{"compound": "cubic Cu", "space_group": "Fm3̄m, no. 225", "system": "interstitial boron atom paired with a substitutional chlorine atom on the copper site, 108-site supercell", "method": "PBEsol on rescaled r2SCAN geometries", "remark": "not checked against measurements; the lone B has another site of nearly the same energy; only an order of magnitude, with no vibrational entropy", "log10 of the equilibrium association constant K = [XY]/([X][Y]) in dilute solution at 100 °C (pair and free-solute concentrations per host atom)": 2.4, "log10 of the equilibrium association constant K = [XY]/([X][Y]) in dilute solution at 400 °C (pair and free-solute concentrations per host atom)": 1.9}
{"compound": "cubic Al", "space_group": "Fm3̄m, no. 225", "system": "W_Al + O_i defect complex, 108-site supercell", "method": "r2SCAN", "remark": "not checked against measurements; may not be converged with the k-mesh; only an order of magnitude, with no vibrational entropy", "log10 of the equilibrium association constant K = [XY]/([X][Y]) in dilute solution at 100 °C (pair and free-solute concentrations per host atom)": 1.9, "log10 of the equilibrium association constant K = [XY]/([X][Y]) in dilute solution at 400 °C (pair and free-solute concentrations per host atom)": 1.7}